First-principles data

MoSeTe in P63mc, sheet, 1 layer
functional: r²SCAN
remark: doubtful
IP: 4.87 eV

WMoTe4 in C2/m, sheet, 1 layer
functional: HSE06@PBE
IP: 4.88 eV

Y2TeO6 (10-11) surface in R-3, #148, 14.7 Å thick layer
functional: HSE06@PBE
IP: 7.33 eV

HfZrTiSe6 in P312, #149, atomically thin sheet, 1L nanosheet
functional: vdW-DF-cx
IP: 5.37 eV

LiNbS3 in R3c, (11-20) surface, 9.5 Å film
functional: HSE06@PBE
IP: 6.99 eV

Na2ClF (110) surface in P4/mmm, #123, 13.3 Å thick layer
functional: PBE+D3(BJ)
IP: 6.69 eV

ordered Sn0.5Ge0.5Se0.5Te0.5 (11-20) surface in R3m, #160, 8.3 Å thick layer
functional: HSE03
IP: 4.77 eV

HfTiO4 in Pc, (010) surface, 4.9 Å film
functional: r²SCAN
IP: 8.09 eV

InGaAlP3 (11-20) surface in P3m1, #156, 7.9 Å thick layer
functional: GGA-PBE
IP: 5.38 eV

stishovite (SiO2) in P42/mnm, (100) surface, 10.5 Å film
functional: LAK
IP: 9.15 eV
experiment: SiO2 (amorphous): ionisation energy = 9.4 eV

Si2CGe (11-20) surface in P3m1, #156, 6.9 Å thick layer
functional: r²SCAN
IP: 4.81 eV

2H-GaP (11-20) surface, 3.8 Å thick layer
functional: HSE06@PBE
IP: 6.28 eV
experiment: GaP (F-43m): ionisation energy = 6 eV (approximate)